At the HISS level, an interstitial O2 molecule in a-GaZnO with Ga:Zn = 5:1 (next to a void, where at charge 0 it settles as molecular O2 in the triplet state, both O atoms lacking bonds to metal cations) (remark: a learned potential made the glass; not checked against measurements, and a related check on crystals missed; one site in one model) shows an effective correlation energy U of 0.24 eV.
According to r²SCAN, tungsten at the coincidence-lattice interface of rhodium (111) with the nitrogen-terminated (111) face of TiN (one solute atom per 1.00 nm², with TiN strained -0.4% and -0.4% to fit a 16:13 surface-cell match at 13.9° rotation) (remark: not checked against measurements; an idealized interface, with no sites tried inside the TiN) has a segregation energy from a substitutional site in bulk Rh (negative if bound) (most stable site) of -0.33 eV.